Substitutional Ga on the Mg site adjacent to substitutional Ga on the Mg site in magnesia (MgO) (charge -1, spin 1/2, about C2h symmetry, nucleus: Mg with 6 O at 2.01 to 2.12 Å, 4.24 Å from the atom with the most spin, mean of 4 alike) was studied in PBEsol on HSE06 geometries (remark: this charge is never the stable one; the isotropic part lacks core polarization), where its ²⁵Mg Fermi contact term a_iso equals -2.78 MHz and its axial component b of the ²⁵Mg hyperfine tensor (A∥ = A_iso + 2b) equals -0.23 MHz.